r²SCAN run on (20-21) SrIr2P2 surface (P3221, no. 154) (remark: may be polar) finished: specific surface energy = 1.3 J m⁻²
r²SCAN run on Mg2FeIr2 (I4/mmm, no. 139) finished: shear modulus μ = 76 GPa, Young's modulus of elasticity = 185 GPa
r²SCAN run on (100) SmNi3Ge3 surface (I4/mmm, no. 139), non-spin-polarized finished: specific surface energy = 1.2 J m⁻²
HSE run on Ca2Sc2O5 (P-3m1, no. 164) finished: computed direct band gap = 5.32 eV
the study of doping limits (r2SCAN, against HSE06's band edges) run on pyrochlore yttrium dititanate (Fd-3m, no. 227) finished: Fermi-level limit for hole doping, measured upward from the top of the valence band = 1.56 eV, upper limit of the Fermi level under n-type doping, measured down from the CBM = 0.43 eV
the study of adsorption in HSE06 (starting from r2SCAN+rVV10's structures) run on (100) rock-salt barium monotelluride surface (Fm-3m, no. 225) finished: DFT-HSE06 adsorption energy of atomic oxygen = 1.61 eV, DFT-HSE06 adsorption energy of atomic sulfur = 0.37 eV, difference in adsorption energies (O minus S) at the HSE06 level = 1.23 eV
r²SCAN run on MgZr3C2N2 (R-3m, no. 166) finished: enthalpy of formation = -1.3 eV/atom
r²SCAN run on Ba3Fe3N5 (P-1, no. 2) finished: compression modulus = 76 GPa